At the r²SCAN level, the (100) surface of Pd4Au5 (I4/mmm) (12.8 Å film) shows a mean nearest-neighbour (NN) spacing of 2.785 Å, a geometric slab thickness excluding atomic radii of 11.35 Å and a minimum nearest-neighbour distance of 2.753 Å. According to HSE, the (010) face of Zn3Cd2Se2Te3 (Cm) (8.6 Å film) has a mean nearest-neighbour (NN) spacing of 2.544 Å, a geometric slab thickness excluding atomic radii of 7.055 Å and a minimum nearest-neighbour distance of 2.404 Å. According to r²SCAN, the (010) surface of Cs4IrO4 (C2/m) (6.7 Å film) has a mean nearest-neighbour (NN) spacing of 2.308 Å, a geometric slab thickness excluding atomic radii of 5.392 Å and a minimum nearest-neighbour distance of 1.927 Å. At the r²SCAN level, the (010) face of In3NAsSb (Cm) (4.1 Å film) shows a mean nearest-neighbour (NN) spacing of 2.284 Å, a geometric slab thickness excluding atomic radii of 3.603 Å and a minimum nearest-neighbour distance of 2.070 Å. At the r²SCAN level, the (0001) face of BiCo3La3 (P63/m) (4.2 Å film) shows a mean nearest-neighbour (NN) spacing of 2.260 Å, a geometric slab thickness excluding atomic radii of 2.415 Å and a minimum nearest-neighbour distance of 2.061 Å. According to r²SCAN, the (100) face of Ga2AgRhLa (P4/nmm) (8.6 Å film) has a mean nearest-neighbour (NN) spacing of 2.623 Å, a geometric slab thickness excluding atomic radii of 7.319 Å and a minimum nearest-neighbour distance of 2.442 Å. According to HSE, the (10-10) surface of SrSiV2O8 (P-3) (13.8 Å film) has a mean nearest-neighbour (NN) spacing of 1.731 Å, a geometric slab thickness excluding atomic radii of 15.66 Å and a minimum nearest-neighbour distance of 1.554 Å. According to GGA-PBEsol, the (101) face of Zn4AgSr5 (P4/mmm) (11.2 Å film) has a mean nearest-neighbour (NN) spacing of 3.126 Å, a geometric slab thickness excluding atomic radii of 10.50 Å and a minimum nearest-neighbour distance of 2.619 Å. According to r²SCAN, the (110) face of ordered InP0.5As0.5 (Pca21) (10.3 Å film) has a mean nearest-neighbour (NN) spacing of 2.570 Å, a geometric slab thickness excluding atomic radii of 10.20 Å and a minimum nearest-neighbour distance of 2.477 Å. At the r²SCAN level, the (10-11) face of AlTa6Ti8 (R-3) (11.8 Å film) shows a mean nearest-neighbour (NN) spacing of 2.708 Å, a geometric slab thickness excluding atomic radii of 10.82 Å and a minimum nearest-neighbour distance of 2.624 Å. According to r²SCAN, the (10-10) surface of Y3PdZn3Ge2 (P-62m) (11.8 Å film) has a mean nearest-neighbour (NN) spacing of 2.715 Å, a geometric slab thickness excluding atomic radii of 10.76 Å and a minimum nearest-neighbour distance of 2.623 Å. According to HSE, the (11-20) face of GaTl2LiF6 (P-3m1) (5.9 Å film) has a mean nearest-neighbour (NN) spacing of 2.042 Å, a geometric slab thickness excluding atomic radii of 5.136 Å and a minimum nearest-neighbour distance of 1.856 Å. At the r²SCAN level, the (100) face of FeTlS2 (C2/m) (10.1 Å film) (remark: not the ground state; doubtful) shows a mean nearest-neighbour (NN) spacing of 2.323 Å, a geometric slab thickness excluding atomic radii of 8.766 Å and a minimum nearest-neighbour distance of 2.098 Å. At the r²SCAN level, the (10-10) face of IrRu (P-3m1) (4.7 Å film) shows a mean nearest-neighbour (NN) spacing of 2.606 Å, a geometric slab thickness excluding atomic radii of 2.835 Å and a minimum nearest-neighbour distance of 2.586 Å. According to r²SCAN, the (11-20) surface of MgHgBeS3 (P3m1) (5.8 Å film) has a mean nearest-neighbour (NN) spacing of 2.235 Å, a geometric slab thickness excluding atomic radii of 4.488 Å and a minimum nearest-neighbour distance of 2.027 Å. According to r²SCAN, the (100) face of Nb8Ta (I4/mmm) (14.7 Å film) has a mean nearest-neighbour (NN) spacing of 2.802 Å, a geometric slab thickness excluding atomic radii of 12.87 Å and a minimum nearest-neighbour distance of 2.743 Å. At the r²SCAN level, the (100) face of Ru2TaGe (I4/mmm) (4.1 Å film) shows a mean nearest-neighbour (NN) spacing of 2.464 Å, a geometric slab thickness excluding atomic radii of 2.614 Å and a minimum nearest-neighbour distance of 2.428 Å. At the r²SCAN level, the (110) face of Ni4Pd (I4/m) (4.0 Å film) shows a mean nearest-neighbour (NN) spacing of 2.372 Å, a geometric slab thickness excluding atomic radii of 2.845 Å and a minimum nearest-neighbour distance of 2.341 Å. According to GGA-PBEsol, the (11-20) face of Al3NbTi2 (P-3m1) (6.8 Å film) has a mean nearest-neighbour (NN) spacing of 2.674 Å, a geometric slab thickness excluding atomic radii of 4.874 Å and a minimum nearest-neighbour distance of 2.613 Å. According to r²SCAN, the (100) face of Ga2Ta4N (Pbam) (10.8 Å film) has a mean nearest-neighbour (NN) spacing of 2.286 Å, a geometric slab thickness excluding atomic radii of 9.695 Å and a minimum nearest-neighbour distance of 2.105 Å. At the r²SCAN level, the (001) face of SnTi2 (Pnma) (12.8 Å film) shows a mean nearest-neighbour (NN) spacing of 2.812 Å, a geometric slab thickness excluding atomic radii of 11.58 Å and a minimum nearest-neighbour distance of 2.733 Å. At the GGA-PBEsol level, a (100)-oriented slab of NiSr2O3Cl (about 8 Å thick, with V for the outermost Ni) shows a mean nearest-neighbour (NN) spacing of 2.201 Å, a vertical height h between the lowest and highest atoms of 6.999 Å and a nearest-neighbour distance from a substitution site to the rest of the slab of 1.711 Å. According to r²SCAN, the (001) surface of YbNi4As2 (P42/mnm) (3.7 Å film) has a mean nearest-neighbour (NN) spacing of 2.342 Å, a geometric slab thickness excluding atomic radii of 2.423 Å and a minimum nearest-neighbour distance of 2.264 Å. At the r²SCAN level, the (010) face of Rh2SrB2 (Fddd) (4.7 Å film) shows a mean nearest-neighbour (NN) spacing of 2.157 Å, a geometric slab thickness excluding atomic radii of 3.022 Å and a minimum nearest-neighbour distance of 1.929 Å.